Calculated properties

compound & case & functional & remark & result \\
\hline
layer of Si adatoms on the (111) surface of Mo & in-plane cell area 1.2 nm² & rev-vdW-DF2 & - & mean formation energy per adsorbate (17.5 per nm², against SiH4(g) and H2(g)) -0.92 eV \\
layer of adsorbed N(CH₃)₂ on Mo/Si-terminated tetragonal MoSi₂(110) & in-plane cell area 1.25 nm² & optB88-vdW//rev-vdW-DF2 & not checked against measurements; the surface itself rearranges; a forced packing, past saturation & mean formation energy per adsorbate (7.2 per nm², against CH4(g), NH3(g) and H2(g)) 2.45 eV \\
adlayer of CoCp on Co/Si-terminated CoSi2(110) & in-plane cell area 1.21 nm² & r²SCAN+rVV10//rev-vdW-DF2 & not checked against measurements; lies above a mixture of thinner and denser layers in rev-vdW-DF2 & mean formation energy per adsorbate (4.1 per nm², against Co(s), CH4(g) and H2(g)) 5.93 eV \\
Si-terminated NbSi₂(101̄2) with an adlayer of SiF & in-plane cell area 1.53 nm² & RPBE//rev-vdW-DF2 & not checked against measurements; the surface itself rearranges & mean formation energy per adsorbate (5.9 per nm², against HF(g), SiH4(g) and H2(g)) -1.24 eV \\